DFT results

With PET-OMat-S (machine-learned potential), we obtain for Zr12ScAl5N6 in P-62m an elastic tensor component C$_{44}$ of 78.17 GPa, a Poisson's ratio (Voigt–Reuss–Hill average) of 0.242, a polycrystalline P-wave velocity of 6.306 km/s, a transverse acoustic velocity v$_T$ in polycrystalline form of 3.678 km/s and a Debye temperature from elastic wave velocities of 473.9 K.
With HSE06 hybrid DFT, we obtain for Rb$_2$CdGeTe$_4$ in I$\bar{4}$2m (at the lattice parameters of Cs$_2$CdGeTe$_4$) a computed bandgap of 1.71 eV.
Calculations on Mo$_2$Ag$_2$CoAl$_3$ in P4mm with WC yield an average DOS within approximately ±0.2 eV of the Fermi level of 0.690 states/eV per atom, a degree of spin polarisation around E$_F$ of -10.89 % and a largest on-site spin moment of 1.473 Bohr magnetons.
Calculations on Sn2Cd3Se3Te2 in R-3m with DFT (PBEsol) yield an E$_f$ of -0.38 eV atom⁻¹.